First-principles data

Calculations on a monoclinic ZrO₂(001) slab (No. 14) (10.6 Å film) with HSE06@PBE yield an ionization energy of 8.37 eV.